DFT results

| crystal | system | theory | remark | result |
|---|---|---|---|---|
| the reaction CH3NH* → CH3N* + H* on Ni/Si-terminated NiSi(010) (axes b < a < c) | - | optB88-vdW//rev-vdW-DF2 | the same calculation in rev-vdW-DF2 missed its lab check | activation barrier from the adsorbed reactant 1.06 eV |
| clean Si(001)-2×1 | reaction SiH4(g) → SiH3* + H* (dissociative adsorption; SiH3 goes to the P atom and H to the Si atom) at the two atoms of one dimer (bare Si and bare P), 2.36 nm² cell | HSE06-D3(BJ)//r2SCAN+rVV10 | r2SCAN+rVV10 missed its lab check on barriers; its electronic state is in doubt | activation barrier (from the adsorbed state) 0.20 eV; transition-state energy (relative to the separated reactants) 0.09 eV; reverse barrier 1.77 eV; overall barrier (largest rise from any state to a later one) 0.20 eV |
| reaction AlH3(N(CH3)3)* → AlH3* + N(CH3)3* on Al/Ni-terminated NiAl(110) precovered with 8.5 CO per nm² | 0.94 nm² cell | RPBE//rev-vdW-DF2 | only an estimate, as no saddle converged; the reactant is unbound in this method, so this means little | activation barrier from the adsorbed reactant 0.59 eV |
| amorphous Ta2O5 with 4.7 OH per nm² | reaction O-H* + MoO2Br2 → O-MoO2Br* + HBr, 1.27 nm² cell, gas at 10 Pa | transition-state theory on HSE06-D3(BJ)//r2SCAN+rVV10 | r2SCAN+rVV10 missed its lab check on sticking probabilities; a lower path may exist; includes a surface proton's move; one patch of a glass that a learned potential made; the product isn't quite the equation's; the slab has a lower form; with estimated vibrations | log10 of the net rate per site in s⁻¹, ignoring competing reactions (150 °C) 4.2; log10 of the net rate per site in s⁻¹, ignoring competing reactions (250 °C) 4.1; log10 of the net rate per site in s⁻¹, ignoring competing reactions (350 °C) 4.1; log10 of the net rate per site in s⁻¹, ignoring competing reactions (450 °C) 4.1 |